Relaxed structures from a DFT study of these cases:
- bis(ethylcyclopentadienyl)ruthenium adsorbed on bare TiC(100)
- the reaction Ru(EtCp)2 → C14H17Ru* + H* (by C-H scission; Ru(EtCp)2 = bis(ethylcyclopentadienyl)ruthenium) on bare TiC(100)
- the reaction Ru(EtCp)2 → Ru(EtCp)* + EtCp* (Ru(EtCp)2 = bis(ethylcyclopentadienyl)ruthenium) on bare TiC(100)

They can include metastable forms and reference structures, such as a clean host or a free molecule. Learned potentials proposed many of the starting structures, and made any amorphous part.

A slab (C66H18RuTi52), relaxed in r2SCAN+rVV10 with the first 52 atoms held:
137
Lattice="11.0156 0 0 0 11.0156 0 0 0 27.5" pbc="T T F"
C 0 0 6
Ti 2.118 0.424 6
C 4.237 0.847 6
Ti 6.355 1.271 6
C 8.474 1.695 6
Ti 10.592 2.118 6
C 1.695 2.542 6
Ti 3.813 2.966 6
C 5.932 3.389 6
Ti 8.05 3.813 6
C 10.168 4.237 6
Ti 1.271 4.66 6
C 3.389 5.084 6
Ti 5.508 5.508 6
C 7.626 5.932 6
Ti 9.745 6.355 6
C 0.847 6.779 6
Ti 2.966 7.203 6
C 5.084 7.626 6
Ti 7.203 8.05 6
C 9.321 8.474 6
Ti 0.424 8.897 6
C 2.542 9.321 6
Ti 4.66 9.745 6
C 6.779 10.168 6
Ti 8.897 10.592 6
Ti 0 0 8.16
C 2.118 0.424 8.16
Ti 4.237 0.847 8.16
C 6.355 1.271 8.16
Ti 8.474 1.695 8.16
C 10.592 2.118 8.16
Ti 1.695 2.542 8.16
C 3.813 2.966 8.16
Ti 5.932 3.389 8.16
C 8.05 3.813 8.16
Ti 10.168 4.237 8.16
C 1.271 4.66 8.16
Ti 3.389 5.084 8.16
C 5.508 5.508 8.16
Ti 7.626 5.932 8.16
C 9.745 6.355 8.16
Ti 0.847 6.779 8.16
C 2.966 7.203 8.16
Ti 5.084 7.626 8.16
C 7.203 8.05 8.16
Ti 9.321 8.474 8.16
C 0.424 8.897 8.16
Ti 2.542 9.321 8.16
C 4.66 9.745 8.16
Ti 6.779 10.168 8.16
C 8.897 10.592 8.16
C 0.002 0.004 10.319
Ti 2.113 0.438 10.315
C 4.232 0.849 10.336
Ti 6.359 1.27 10.298
C 8.475 1.694 10.315
Ti 10.607 2.122 10.308
C 1.7 2.545 10.313
Ti 3.788 2.959 10.332
C 5.932 3.39 10.328
Ti 8.058 3.814 10.29
C 10.169 4.235 10.321
Ti 1.276 4.643 10.315
C 3.387 5.078 10.334
Ti 5.506 5.508 10.299
C 7.627 5.933 10.316
Ti 9.744 6.357 10.293
C 0.845 6.784 10.312
Ti 2.962 7.208 10.293
C 5.084 7.628 10.316
Ti 7.205 8.05 10.293
C 9.321 8.474 10.315
Ti 0.424 8.896 10.293
C 2.541 9.318 10.316
Ti 4.658 9.742 10.293
C 6.781 10.169 10.315
Ti 8.899 10.593 10.294
Ti 4.246 0.806 12.409
Ti 8.482 1.693 12.395
Ti 5.975 3.396 12.382
Ti 10.164 4.247 12.398
Ti 3.381 5.136 12.418
Ti 7.628 5.938 12.395
Ti 0.838 6.781 12.384
Ti 5.09 7.631 12.388
Ti 9.321 8.475 12.396
Ti 2.534 9.322 12.402
Ti 6.787 10.167 12.39
Ti 11.01 11.008 12.393
C 2.107 0.394 12.501
C 6.364 1.264 12.496
C 10.571 2.116 12.499
C 3.844 2.974 12.52
C 8.051 3.817 12.501
C 1.247 4.692 12.489
C 5.517 5.52 12.497
C 9.74 6.36 12.497
C 2.965 7.208 12.491
C 7.204 8.052 12.498
C 0.416 8.897 12.498
C 4.665 9.74 12.485
C 8.897 10.59 12.497
Ti 1.654 2.539 12.611
H 3.736 2.699 13.607
H 3.797 4.634 14.564
C 1.791 2.644 14.803
H 4.803 10.756 14.786
H 2.341 5.614 14.872
H 3.407 8.802 14.973
H 0.625 0.792 15.305
C 3.041 4.9 15.327
H 1.982 9.82 15.275
H 6.017 2.075 15.409
C 1.119 1.692 15.649
C 4.725 0.274 15.725
C 2.296 3.658 15.708
C 2.628 9.048 15.703
H 2.036 8.144 15.858
C 5.377 1.501 16.064
H 4.369 6.435 16.064
Ru 3.193 1.759 16.328
C 3.8 5.588 16.453
H 4.495 4.893 16.928
C 4.013 10.817 16.874
C 1.168 2.114 17.011
C 1.902 3.336 17.049
C 3.25 9.537 17.006
H 3.118 5.968 17.216
C 5.085 1.79 17.428
H 3.922 8.762 17.397
H 2.47 9.673 17.761
C 4.247 0.745 17.926
H 0.738 1.604 17.861
H 2.127 3.908 17.938
H 5.439 2.641 17.988
H 3.853 0.672 18.929

A slab (C66H18RuTi52), relaxed in r2SCAN+rVV10 with the first 52 atoms held:
137
Lattice="11.0156 0 0 0 11.0156 0 0 0 27.5" pbc="T T F"
C 0 0 6
Ti 2.118 0.424 6
C 4.237 0.847 6
Ti 6.355 1.271 6
C 8.474 1.695 6
Ti 10.592 2.118 6
C 1.695 2.542 6
Ti 3.813 2.966 6
C 5.932 3.389 6
Ti 8.05 3.813 6
C 10.168 4.237 6
Ti 1.271 4.66 6
C 3.389 5.084 6
Ti 5.508 5.508 6
C 7.626 5.932 6
Ti 9.745 6.355 6
C 0.847 6.779 6
Ti 2.966 7.203 6
C 5.084 7.626 6
Ti 7.203 8.05 6
C 9.321 8.474 6
Ti 0.424 8.897 6
C 2.542 9.321 6
Ti 4.66 9.745 6
C 6.779 10.168 6
Ti 8.897 10.592 6
Ti 0 0 8.16
C 2.118 0.424 8.16
Ti 4.237 0.847 8.16
C 6.355 1.271 8.16
Ti 8.474 1.695 8.16
C 10.592 2.118 8.16
Ti 1.695 2.542 8.16
C 3.813 2.966 8.16
Ti 5.932 3.389 8.16
C 8.05 3.813 8.16
Ti 10.168 4.237 8.16
C 1.271 4.66 8.16
Ti 3.389 5.084 8.16
C 5.508 5.508 8.16
Ti 7.626 5.932 8.16
C 9.745 6.355 8.16
Ti 0.847 6.779 8.16
C 2.966 7.203 8.16
Ti 5.084 7.626 8.16
C 7.203 8.05 8.16
Ti 9.321 8.474 8.16
C 0.424 8.897 8.16
Ti 2.542 9.321 8.16
C 4.66 9.745 8.16
Ti 6.779 10.168 8.16
C 8.897 10.592 8.16
Ti 2.12 0.41 10.284
C 4.24 0.848 10.327
Ti 6.36 1.266 10.295
C 8.476 1.693 10.318
Ti 10.582 2.115 10.294
C 1.697 2.543 10.341
Ti 3.811 2.966 10.306
C 5.932 3.388 10.332
Ti 8.054 3.814 10.286
C 10.17 4.239 10.338
Ti 1.263 4.674 10.328
Ti 5.518 5.512 10.293
C 7.624 5.932 10.318
Ti 9.741 6.358 10.298
C 0.844 6.776 10.324
Ti 2.965 7.21 10.296
C 5.089 7.63 10.315
Ti 7.203 8.053 10.29
C 9.319 8.476 10.316
Ti 0.418 8.902 10.286
C 2.543 9.322 10.315
Ti 4.668 9.739 10.285
C 6.781 10.167 10.317
Ti 8.896 10.588 10.291
C 11.014 11.009 10.314
C 3.387 5.083 10.351
Ti 4.257 0.798 12.383
Ti 8.476 1.68 12.391
Ti 1.669 2.464 12.369
Ti 5.982 3.388 12.384
Ti 10.119 4.233 12.417
Ti 3.44 5.142 12.408
Ti 7.629 5.944 12.393
Ti 0.814 6.842 12.4
Ti 5.094 7.637 12.388
Ti 9.309 8.478 12.392
Ti 2.549 9.322 12.381
Ti 6.786 10.165 12.396
Ti 11.008 11.006 12.388
C 2.119 0.411 12.502
C 6.369 1.262 12.499
C 10.594 2.093 12.485
C 8.058 3.809 12.513
C 5.518 5.515 12.507
C 9.718 6.37 12.489
C 2.994 7.223 12.481
C 7.205 8.054 12.503
C 0.425 8.897 12.504
C 4.668 9.745 12.502
C 8.899 10.588 12.503
C 3.833 2.95 12.552
C 1.28 4.668 12.605
H 3.515 2.994 13.626
C 0.995 4.93 14.028
H 1.741 7.054 14.489
H 0.027 3.019 14.757
C 1.154 6.19 14.789
H 4.923 4.295 14.851
C 0.287 4.048 14.963
H 4.405 7.086 15.268
H 10.345 8.526 15.576
C 4.334 4.285 15.758
H 6.673 6.172 15.793
Ru 2.173 4.684 15.922
H 3.691 2.147 15.994
C 0.5 6.083 16.051
C 11.01 4.758 16.161
H 6.55 7.873 16.242
C 4.662 6.805 16.297
C 3.695 3.161 16.367
C 6.179 6.873 16.472
H 9.225 7.502 16.477
C 4.116 5.439 16.574
C 10.141 8.09 16.558
H 4.17 7.532 16.95
H 10.483 4.357 17.014
C 0.299 7.213 17.005
H 1.211 7.816 17.056
H 9.967 8.905 17.263
H 6.472 6.617 17.493
C 3.094 3.608 17.582
C 3.356 5.009 17.708
H 0.119 6.818 18.009
H 2.541 2.997 18.278
H 3.021 5.647 18.514

A slab (C66H18RuTi52), relaxed in r2SCAN+rVV10 with the first 52 atoms held:
137
Lattice="11.0156 0 0 0 11.0156 0 0 0 27.5" pbc="T T F"
C 0 0 6
Ti 2.118 0.424 6
C 4.237 0.847 6
Ti 6.355 1.271 6
C 8.473 1.695 6
Ti 10.592 2.118 6
C 1.695 2.542 6
Ti 3.813 2.966 6
C 5.931 3.389 6
Ti 8.05 3.813 6
C 10.168 4.237 6
Ti 1.271 4.66 6
C 3.389 5.084 6
Ti 5.508 5.508 6
C 7.626 5.931 6
Ti 9.745 6.355 6
C 0.847 6.779 6
Ti 2.966 7.203 6
C 5.084 7.626 6
Ti 7.203 8.05 6
C 9.321 8.473 6
Ti 0.424 8.897 6
C 2.542 9.321 6
Ti 4.66 9.745 6
C 6.779 10.168 6
Ti 8.897 10.592 6
Ti 0 0 8.16
C 2.118 0.424 8.16
Ti 4.237 0.847 8.16
C 6.355 1.271 8.16
Ti 8.473 1.695 8.16
C 10.592 2.118 8.16
Ti 1.695 2.542 8.16
C 3.813 2.966 8.16
Ti 5.931 3.389 8.16
C 8.05 3.813 8.16
Ti 10.168 4.237 8.16
C 1.271 4.66 8.16
Ti 3.389 5.084 8.16
C 5.508 5.508 8.16
Ti 7.626 5.931 8.16
C 9.745 6.355 8.16
Ti 0.847 6.779 8.16
C 2.966 7.203 8.16
Ti 5.084 7.626 8.16
C 7.203 8.05 8.16
Ti 9.321 8.473 8.16
C 0.424 8.897 8.16
Ti 2.542 9.321 8.16
C 4.66 9.745 8.16
Ti 6.779 10.168 8.16
C 8.897 10.592 8.16
C 0.001 0.001 10.313
Ti 2.118 0.423 10.289
C 4.238 0.844 10.316
Ti 6.356 1.267 10.291
C 8.475 1.692 10.312
Ti 10.593 2.118 10.29
C 1.695 2.542 10.315
Ti 3.815 2.97 10.304
C 5.933 3.39 10.333
Ti 8.045 3.822 10.308
C 10.169 4.239 10.322
Ti 1.272 4.662 10.296
C 3.393 5.085 10.329
Ti 5.518 5.509 10.339
C 7.626 5.933 10.32
Ti 9.727 6.354 10.311
C 0.849 6.78 10.313
Ti 2.966 7.198 10.302
C 5.087 7.626 10.335
Ti 7.203 8.039 10.309
C 9.318 8.472 10.32
Ti 0.422 8.898 10.29
C 2.541 9.323 10.313
Ti 4.661 9.746 10.292
C 6.778 10.171 10.317
Ti 8.898 10.593 10.292
Ti 0.002 0.003 12.39
Ti 4.228 0.842 12.39
Ti 8.483 1.691 12.382
Ti 1.694 2.533 12.387
Ti 5.941 3.338 12.418
Ti 10.178 4.226 12.394
Ti 3.365 5.084 12.431
Ti 0.838 6.787 12.383
Ti 5.072 7.673 12.416
Ti 9.328 8.491 12.396
Ti 2.531 9.324 12.382
Ti 6.785 10.174 12.392
C 2.12 0.423 12.497
C 6.359 1.271 12.506
C 10.6 2.116 12.498
C 3.808 2.942 12.49
C 8.075 3.785 12.479
C 1.28 4.659 12.492
C 5.524 5.512 12.53
Ti 7.628 5.931 12.506
C 9.782 6.368 12.487
C 2.957 7.215 12.479
C 7.213 8.08 12.511
C 0.432 8.909 12.492
C 4.662 9.746 12.501
C 8.905 10.6 12.491
H 8.555 6.102 14.252
Ru 5.689 5.489 14.543
H 2.632 4.998 14.633
H 3.57 8.127 14.839
H 9.604 8.43 14.854
H 8.384 3.548 15.049
C 7.822 5.745 15.032
H 4.343 3.008 15.239
C 3.568 5.104 15.178
H 7.053 8.405 15.24
H 1.388 6.98 15.259
H 8.959 9.961 15.48
C 4.434 4.032 15.568
C 8.344 4.476 15.6
C 9.101 8.904 15.71
C 4.026 6.297 15.834
C 3.385 7.646 15.807
C 1.876 7.577 16.036
C 7.782 8.195 16.027
H 1.436 8.575 16.002
C 7.985 6.721 16.149
C 5.378 4.54 16.509
H 9.802 8.807 16.542
H 3.86 8.274 16.565
C 5.123 5.929 16.666
C 8.715 4.68 16.893
H 6.161 3.98 16.991
H 1.637 7.121 16.998
H 7.381 8.601 16.963
C 8.49 6.062 17.232
H 5.669 6.606 17.302
H 9.103 3.928 17.568
H 8.703 6.513 18.195
